Computed values

When a Si atom (in Cl4Si2; bonded to Cl and Si, and to O of the surface) of the adsorbed product of the step O-Si(SiCl3)Cl2* + H → O-Si(SiCl3)Cl* + HCl (earlier: Si2Cl6 binds at O-H and loses Cl as HCl; SiCl3 = trichlorosilyl) on α-cristobalite SiO2(101) with 4.9 single silanols per nm² (coverage 0.61 per nm²) is calculated with r2SCAN ΔSCF on r2SCAN+rVV10 geometries (remark: not checked against measurements; the product may have lower forms), the ΔBE(Si 2p3/2) vs. Si bonded to 3 Cl and Si in Si2Cl6(g) is -1.43 eV, the Si 2p3/2 BE shift due to initial-state effects (ref. Si bound to 3 Cl and Si in Si2Cl6 vapour) is -0.95 eV and the ΔBE_final-state(Si 2p3/2) vs. Si bonded to 3 Cl and Si in Si2Cl6(g) is -0.48 eV.
We ran HSE06 ΔSCF on r2SCAN+rVV10 geometries on a Si atom (in C3H9Si; bonded to 3 C, and to N of the surface) of reacted SiHMe3 (split into C3H9Si (on N) and H (on Si)) on NH2/NH-terminated a-Si3N4 (4.3 NH2 nm⁻², 4.3 NH nm⁻²) (surface coverage 0.86 nm⁻²) (remark: not checked against measurements; one small patch, and a learned potential made the glass; the surface is metastable, as it has a lower form; other products may be lower) and found that its core-level Si 2p3/2 binding-energy shift (relative to Si bonded to H and 3 C in gaseous SiHMe3) is -1.24 eV.